Calculated properties

r²SCAN gives an O atom (bonded to 2 Ga and 1 Zn at 1.85 to 1.93 Å) in InGaZnO4 in the amorphous phase (defect-free quenched configuration #5) (remark: such values missed their lab check; a learned potential made the glass) a quadrupole coupling C_Q of ¹⁷O of 5.76 MHz and a field-gradient asymmetry η of 0.57.